First-principles data

* CsIn2KPb2 in #99, neutral cesium interstitial (Cs_i), 24 atoms per supercell, pure elements as reference: r2SCAN+rVV10 (remark: doubtful) ΔEf 0.67 eV
* NbRuPt2 in P4/mmm, Mo substituting for Ru, 1 in 8: DFT-PBEsol cell parameter a 3.848 Å, c-axis length 4.040 Å, mean dopant-site bond length (CN = 12) 2.772 Å, volume change per atom 0.362 %
* CaLiSn in #187, (11-20) surface, t_film = 7.3 Å: DFT-r2SCAN electronic DOS in a window of about ±0.2 eV centered on the Fermi energy 0.244 states/eV per atom
* AgPdPt2Sc4 in #166, neutral antisite scandium on the silver sublattice (ScAg), 32 atoms per supercell, pure elements as reference: DFT-PBEsol ΔEf 1.27 eV
* Cd3O2S in #9, gold replacing cadmium (AuCd) (next to 3 O), 1 out of 18: evGW0@r2SCAN (remark: doubtful: the k-mesh, or the interpolation on it, may be too coarse) calculated largest Eg near the Fermi energy 0.592 eV, calculated energy separation between the highest filled and lowest empty states 0.592 eV
* AgHf2S4 in #227: DFT-HSE06 bulk modulus B 83 GPa
* AuLiP2 in #12, (010) surface, t_film = 4.8 Å: DFT (LDA) E_vac − E_VBM 4.74 eV
* As2Ga3P, (010) thin film, film thickness ca. 10 Å, Miller–Bravais indices {10-10} in the underlying hexagonal lattice: DFT-PBEsol CBM depth below vacuum 3.95 eV